According to r2SCAN, Hg(BF$_{4}$)F (space group C2/c, #15) has a high-frequency dielectric constant ε$_{∞}$ (r2SCAN) of 2.17.